DFT results

crystal	space group	system	method	number of vacant Ga sites left	number of vacant Sb sites left	number of atoms left out of place (interstitial, shifted or on another element's site)	number of atoms that took a like atom's site	final distance of the struck atom from its site [Å]
gallium antimonide	F$\bar{4}$3m	recoiling Ga atom, E$_{recoil}$ = 11.9 eV, single run, T = 0 K, N = 144 atoms, CN = 4 (Sb), PKA direction [1 1 0.17], 28° off the PKA→Sb bond vector, impact parameter b = 0.5 Å to Ga 4.3 Å ahead	r2SCAN molecular dynamics	1	0.00	3	0.00	5.1